formula, symmetry, case, functional, theoretical band gap [eV]
KLiMnCl6 (11-20), P312, 6.2 Å thick film, DFT-HSE06, 2.52
InGa3P3As, R3m, "(11-20) surface, 7.9 Å film", DFT-HSE06, 1.87